Calculated properties

thermal ALD of CoSi2 on Si-terminated CoSi2(111) from Co(iPr-dad)2, then SiCl4, then H2, doses: 10 Pa for 2 s then 100 Pa for 10 s then 100 Pa for 10 s, with 5 s purges, iPr-dad: 1,4-diisopropyl-1,4-diazabutadiene
functional: a mean-field microkinetic model on r2SCAN+rVV10//rev-vdW-DF2 (worse than guessing on published processes)
remark: this model missed its lab check; growth from the precursor alone may be false; the model has no sink for the precursor's carbon, so any that stays limits growth; no growth of CoSi2, with solid Si3N4 favoured; that may be false, as this functional puts deposition too far uphill
net Co growth per cycle (200 °C): 0.00 atoms/nm²
net Si growth per cycle (200 °C): 0.00 atoms/nm²
net Co growth per cycle (300 °C): 0.00 atoms/nm²
net Si growth per cycle (300 °C): 0.00 atoms/nm²
net Co growth per cycle (400 °C): 0.00 atoms/nm²
net Si growth per cycle (400 °C): 0.00 atoms/nm²